DFT results

The (100) surface of YNiSb (F-43m) (ending in Ni over YSb, from the bulk band edges) was studied in r2SCAN meta-GGA, where its conduction band minimum below the vacuum level equals 3.4 eV.